Computed values

With DFT-r2SCAN, we obtain for LaPt4In [F-43m] a G of 50 GPa and a modulus of elasticity of 137 GPa.